Simulation summary

1. Zr2MnRh [Immm, orthorhombic]: r²SCAN-L (remark: doubtful: it includes the strain energy of another functional's geometry) energy measured from that of the P4/mmm ordering with an unlike-pair fraction of 33% 43.60 meV per atom